First-principles data

Compound, Symmetry, Case, Theory, Result
MgLi2SiS4, "I-42m, tetragonal", -, DFT-PBEsol, hole effective mass (harmonic mean over directions) 1.424 m_e; shear modulus (VRH average) 18.57 GPa; VRH Young's modulus 49.09 GPa; single-crystal elastic constant C11 68.13 GPa; single-crystal elastic constant C12 45.24 GPa; single-crystal elastic constant C13 35.13 GPa
Re2SSe2Te, P-1, "sheet, 1 layer", rev-vdW-DF2, hole effective mass (harmonic mean over directions) 1.027 m_e